First-principles data

crystal, symmetry, system, method, WF [eV]
Sc3P2, Pnma, "(001) surface, ending in P over Sc", r²SCAN, 3.18
(11-20)-oriented hexagonal YMgPd surface, P-62m, "terminated by 2 Mg, with 3 Pd beneath", r²SCAN, 3.38
(001)-oriented tetragonal Nb7Mo surface, P4/mmm, "Nb-terminated, with Nb, Nb, Nb and Nb beneath", r²SCAN, 3.56
(111)-oriented cubic Na11Li5Ba14N6 surface, F-43m, "terminated by 3 Na, with Ba beneath", r²SCAN, 2.40
(20-1)-oriented monoclinic La4B4Br5 surface, C2/m, "Br-terminated, with Br, Br, La and La beneath", r²SCAN+rVV10, 4.00
(0001)-oriented rhombohedral Y4RhZn2Al surface, R-3m, "Y-terminated, with Rh beneath", r²SCAN, 2.67
(001)-oriented tetragonal Ag4Cu3F10 surface, I4/mmm, "AgF-terminated, with CuF2 and Ag beneath", r²SCAN, 4.63
(001)-oriented orthorhombic Cr3AlB4 surface, Pmmm, "Al-terminated, with Cr beneath", r²SCAN, 4.00